Calculated properties

Q: What does PBE give for a (100) film of SnO2 (tin(IV) oxide) (about 7 Å thick, with Se for the outermost O)?
A: The density of states within about 0.2 eV of the Fermi level is 0.189 states/eV per atom.

Q: What does PBE give for the (11-20) surface of FeSb (iron monoantimonide) [P63/mmc] (4.0 Å film)?
A: The density of states within about 0.2 eV of the Fermi level is 1.323 states/eV per atom, the spin polarisation near the Fermi level is -55.51 % and the largest spin moment on one atom is 2.178 μB.

Task: estimate the PBE result for NbTaN2(11-20) surface [P-6m2] (5.9 Å film).
Answer: density of states within about 0.2 eV of the Fermi level 0.635 states/eV per atom

Q: What does LDA give for rock-salt indium mononitride(110) surface [Fm-3m] (6.7 Å film)?
A: The density of states within about 0.2 eV of the Fermi level is 0.199 states/eV per atom.

Q: What does rev-vdW-DF2 give for a sheet of 4Hb-TaSe2 [P63/mmc] (1 layer)?
A: The density of states within about 0.2 eV of the Fermi level is 0.623 states/eV per atom.

Task: estimate the rev-vdW-DF2 result for PtSSe [P3m1] (remark: doubtful).
Answer: density of states within about 0.2 eV of the Fermi level 0.141 states/eV per atom

Q: What does PBEsol give for AlWN2 [P3m1]?
A: The density of states within about 0.2 eV of the Fermi level is 0.664 states/eV per atom, the mean Fermi velocity is 2.460 10⁵ m/s, the shear modulus (Hill average) is 103.8 GPa, the Young's modulus (Hill average) is 274.3 GPa, the elastic constant C11 is 391.4 GPa and the elastic constant C12 is 161.1 GPa.

Task: estimate the r2SCAN result for Nb3TaC4(11-20) surface [R-3m] (4.7 Å film).
Answer: density of states within about 0.2 eV of the Fermi level 0.527 states/eV per atom

Task: estimate the PBEsol result for CrPtSb2(10-10) surface [P-3m1] (7.1 Å film).
Answer: density of states within about 0.2 eV of the Fermi level 0.484 states/eV per atom, spin polarisation near the Fermi level 27.55 % and largest spin moment on one atom 2.947 μB

Q: What does r²SCAN+SOC give for a sheet of TiZrSe4 [P2/m] (2 layers) (remark: doubtful)?
A: The density of states within about 0.2 eV of the Fermi level is 0.103 states/eV per atom.

Q: What does r2SCAN give for a sheet of TaSnSe4 [P2/m] (2 layers)?
A: The density of states within about 0.2 eV of the Fermi level is 0.381 states/eV per atom.

Task: estimate the PBEsol result for Ni2CoFe3(010) surface [C2/m] (3.6 Å film).
Answer: density of states within about 0.2 eV of the Fermi level 1.393 states/eV per atom, spin polarisation near the Fermi level -72.71 % and largest spin moment on one atom 2.958 μB

Q: What does PBEsol give for CaC2-type lutetium dicarbide(100) surface [I4/mmm] (7.0 Å film)?
A: The density of states within about 0.2 eV of the Fermi level is 0.264 states/eV per atom.

Q: What does PW91 give for Ni2Fe2AsP(11-20) surface [R-3m] (5.6 Å film)?
A: The density of states within about 0.2 eV of the Fermi level is 0.848 states/eV per atom, the spin polarisation near the Fermi level is -36.86 % and the largest spin moment on one atom is 2.256 μB.

Task: estimate the rev-vdW-DF2 result for a sheet of 4H-niobium(IV) selenide [P-6m2] (4 layers).
Answer: density of states within about 0.2 eV of the Fermi level 0.924 states/eV per atom

Q: What does PBE give for AlAu(100) surface [P21/m] (12.8 Å film)?
A: The density of states within about 0.2 eV of the Fermi level is 0.273 states/eV per atom.

Task: estimate the r2SCAN result for the (11-20) surface of HfZrSe4 [R-3m] (5.0 Å film) (remark: doubtful).
Answer: density of states within about 0.2 eV of the Fermi level 0.119 states/eV per atom

Q: What does PBEsol give for the (010) surface of In2Sn [C2/m] (6.7 Å film)?
A: The density of states within about 0.2 eV of the Fermi level is 0.513 states/eV per atom.

Task: estimate the PBE result for fcc palladium(111) surface (20.5 Å film).
Answer: density of states within about 0.2 eV of the Fermi level 2.271 states/eV per atom

Task: estimate the LDA result for Pd7Se2(010) surface [P21/c] (8.0 Å film).
Answer: density of states within about 0.2 eV of the Fermi level 0.682 states/eV per atom

Task: estimate the PBE result for FeCo [Cmmm].
Answer: density of states within about 0.2 eV of the Fermi level 0.856 states/eV per atom, mean Fermi velocity 3.619 10⁵ m/s, spin polarisation near the Fermi level -65.42 % and largest spin moment on one atom 2.589 μB
Measurements on FeCo (Pm-3m) find an ordered moment of 2.9 μB (for Fe).

Task: estimate the vdW-DF result for a sheet of 1T-titanium(IV) selenide (5 layers).
Answer: density of states within about 0.2 eV of the Fermi level 0.279 states/eV per atom

Q: What does r2SCAN give for CrWSi4(100) surface [C2/m] (7.7 Å film) (remark: doubtful)?
A: The density of states within about 0.2 eV of the Fermi level is 0.503 states/eV per atom.

Task: estimate the PBEsol result for Ga4Pt(110) surface [Ccce] (10.1 Å film).
Answer: density of states within about 0.2 eV of the Fermi level 0.346 states/eV per atom